monoclinic GaAlO3 (Cm), (100)-plane biaxial strain: +3%; GGA-PBEsol; lattice constant a 11.71 Å; lattice constant b 3.072 Å; lattice constant c 5.894 Å; density 4.695 g/cm³; mean distance to the nearest neighbour 1.839 Å; shortest distance from Ga to its first shell of neighbours 1.836 Å
trigonal HfNbSi2C4 (P3m1), under uniaxial strain of +1.5% in the [0001] direction; PET-MAD-S 1.6 (machine-learned potential); volume 13 Å³/atom